Crystal & Space group & Case & Method & Remark & Result \\
\hline
YInO3 & P63cm, #185 & - & LDA & doubtful: it includes the strain energy of another functional's geometry & enthalpy of formation -2.96 eV atom⁻¹ \\
Rb2RuCl4Br2(100) slab & I4/mmm, #139 & 7.1 Å film & MACE-MPA-0 (machine-learned potential) & - & surface energy per unit area 0.09 J/m2 \\
CoAg2Cu & R3m, #160 & - & PET-OMat-S (machine-learned potential) & - & bulk elastic modulus 117 GPa \\
Zn4Al & - & (10-11) thin film, about 10 Å thick ({733} on the underlying cubic axes), with Ag for the outermost Zn & PBEsol & - & vacuum work function 4.34 eV \\